At the PBE0-D3(BJ) level, the gas-phase reaction Sn(allyl)Me3 → SnMe3 + allyl shows a shortest Sn-C distance to the leaving ligand in the reactant of 2.177 Å, a longest Sn-C distance to the leaving ligand in the reactant of 3.886 Å, a total Wiberg-Mayer bond order to the leaving ligand of 0.84, a relaxed force constant of the bond that breaks of 188 N/m, a Bader charge on the leaving ligand in the reactant of -0.42 e and an electronic dissociation energy to unrelaxed fragments of 288 kJ/mol.